DFT results

compound	space group	functional	heat of formation [eV/atom]
AgCrIrO6	P-31c	DFT-r2SCAN	-1.03
NH₄PdCl₃	P4̄m2, tetragonal	DFT-r2SCAN	-0.67
SrIr₄Sn₆	I4̄2m, tetragonal	DFT-r2SCAN	-0.45
In₂PuO₆	P4₂/mnm, tetragonal	r²SCAN+U	-2.16
MgAu₂Zn	P4/mmm, tetragonal	DFT-r2SCAN	-0.42
FeRu₃Al₄	I4/mmm, tetragonal	DFT-r2SCAN	-0.63
C₂₂H₁₆N₂O₁₄	P1̄, triclinic	r²SCAN+rVV10	-0.49
CaFePdAs₂	I4̄m2, tetragonal	DFT-r2SCAN	-0.65
NiSn2Te2F2	P-4m2	DFT-r2SCAN	-0.97
Ni₂RhS₄	P1̄, triclinic	DFT-r2SCAN	-0.49
BaVSbO₆	P3̄1c, trigonal	DFT-r2SCAN	-2.37
In₃Te	R3̄m, rhombohedral	r²SCAN+rVV10	-0.17